Task: estimate the MACE-MPA-0 (machine-learned potential) result for tetragonal Cr4 Ga1 (space group No. 87).
Answer: formation energy from the elements 0.0 eV/atom

Q: What does r2SCAN give for orthorhombic C1 Mo4 N2 Si1 (space group No. 25)?
A: The formation energy from the elements is -0.2 eV/atom.

Q: What does TM give for orthorhombic Ba1 Ca3 O4 (space group No. 65)?
A: The formation energy from the elements is -2.9 eV/atom.

Task: estimate the HSE06 result for trigonal O1 Sn1 Ti1 (space group No. 156) (remark: doubtful: it includes the strain energy of another functional's geometry).
Answer: formation energy from the elements -1.5 eV/atom